B2GP-PLYP-D3(BJ)//ωB97X-D3(BJ) predicts that the dissociation of GaBr2I into GaBrI and Br in the gas phase (remark: not checked against measurements) has a BDE(0 K) of 3.45 eV.
PBE0-D3(BJ)//ωB97X-D3(BJ) gives the dissociation of IrOF2 into IrOF and F in the gas phase (remark: not checked against measurements) a BDE(0 K) of 3.35 eV.
CCSD(T)//ωB97X-D3(BJ) gives the gas-phase dissociation Bi(OMe)3 → Bi(OMe)2 + OCH3 (remark: not checked against measurements) a BDE(0 K) of 2.86 eV.
ωB97M-V//ωB97X-D3(BJ) gives the dissociation of TeBr2 into TeBr and Br in the gas phase (remark: not checked against measurements) a BDE(0 K) of 1.93 eV.
PBE0-D3(BJ)//ωB97X-D3(BJ) predicts that the gas-phase dissociation AlCl2(OPh) → AlCl(OPh) + Cl (remark: not checked against measurements) has a BDE(0 K) of 4.87 eV.
ωB97M-V//ωB97X-D3(BJ) gives the gas-phase dissociation SiF2(SMe) → SiF(SMe) + F (remark: not checked against measurements) a BDE(0 K) of 4.46 eV.
ωB97M-V//ωB97X-D3(BJ) gives the gas-phase dissociation SiMe3 → SiMe2 + CH3 (remark: not checked against measurements) a BDE(0 K) of 2.58 eV.
ωB97M-V//ωB97X-D3(BJ) predicts that the dissociation of WSF2 into WF2 and S in the gas phase (remark: not checked against measurements; a ground state's spin is unsure) has a BDE(0 K) of 5.10 eV.
B2GP-PLYP-D3(BJ)//ωB97X-D3(BJ) predicts that the gas-phase dissociation BCl2(NMe3) → BCl(NMe3) + Cl (remark: not checked against measurements) has a BDE(0 K) of 4.41 eV.
CCSD(T)//ωB97X-D3(BJ) predicts that the dissociation of LaCl2 into LaCl and Cl in the gas phase (remark: not checked against measurements; a ground state's spin is unsure) has a BDE(0 K) of 5.12 eV.
B2GP-PLYP-D3(BJ)//ωB97X-D3(BJ) predicts that Sn(NH2)3 → Sn(NH2)2 + NH2 (gas phase) (remark: not checked against measurements) has a BDE(0 K) of 1.15 eV.
B2GP-PLYP-D3(BJ)//ωB97X-D3(BJ) predicts that the dissociation of TiH2Cl into TiH2 and Cl in the gas phase (remark: not checked against measurements) has a BDE(0 K) of 4.71 eV.